Q: What does CCSD(T)//PBE0-D3(BJ) give for the gas-phase reaction P(OEt)3 → PH(OEt)2 + MeCHO (remark: not checked against measurements)?
A: The enthalpy of reaction at 298 K is 135.3 kJ/mol.

Task: estimate the CCSD(T)//ωB97X-D3(BJ) result for the gas-phase formation of Ir(C2H5)Cl2 and Zn(C2H5)Cl from IrCl3 and Zn(C2H5)2 via ligand exchange (remark: not checked against measurements; a large T1 diagnostic; a species has a lower, rearranged form; strong spin-orbit coupling is left out).
Answer: ΔH_rxn at 298 K -179.1 kJ/mol

Q: What does r²SCAN-D4//PBE0-D3(BJ) give for the gas-phase reaction GeH3(NHtBu) → GeH2 + tBuNH2 (remark: not checked against measurements)?
A: The enthalpy of reaction at 298 K is 158.7 kJ/mol.

Q: What does PW6B95-D3(BJ)//ωB97X-D3(BJ) give for the reaction SiH2Cl2(g) + SiHCl3(g) → SiHCl2SiCl3(g) + H2(g) (remark: not checked against measurements)?
A: The ΔH_rxn at 298 K is 11.9 kJ/mol.